Computed values

Calculations on Na2SnICl3 [Amm2] with PET-OMat-S (machine-learned potential) yield a transverse sound velocity vt of the polycrystalline aggregate of 1.494 km s⁻¹ and a θD^el of 159.0 K.